DFT results

1. ordered In0.5Ga0.5AlO3 (Cm), (010) in-plane biaxial strain of -1.5%: LDA reciprocal of the direction-averaged inverse hole effective mass 2.671 mₑ, E_strain 5.265 meV per atom, mean in-plane stress σ∥ (positive = tensile) -5.421 GPa
2. BaSnHf2O6 (Pmm2): r2SCAN+rVV10 (remark: doubtful) reciprocal of the direction-averaged inverse hole effective mass 2.058 mₑ
3. HfMoO5 (Cm), Cm atomic arrangement with 71% mixed pairs: PBEsol (remark: doubtful) reciprocal of the direction-averaged inverse hole effective mass 2.619 mₑ
4. MoSSe (P-6m2), (0001) in-plane biaxial strain of +1.2%: LDA reciprocal of the direction-averaged inverse hole effective mass 0.706 mₑ
5. matlockite-type SrFCl (P4/nmm): PW91 reciprocal of the direction-averaged inverse hole effective mass 1.562 mₑ
6. Ba2TiSnO6 (P4/mmm), under uniaxial strain of -1% in the [001] direction: PBEsol (remark: doubtful) reciprocal of the direction-averaged inverse hole effective mass 1.100 mₑ
7. Mg2TlAlCl8 (Cmmm), P = 1 GPa: PBEsol (remark: doubtful) reciprocal of the direction-averaged inverse hole effective mass 0.591 mₑ
8. CaCl2-type CaBr2, under uniaxial strain of +0.5% in the [010] direction: PBEsol reciprocal of the direction-averaged inverse hole effective mass 0.868 mₑ, E_strain 0.034 meV per atom, uniaxial stress (tension positive) 0.079 GPa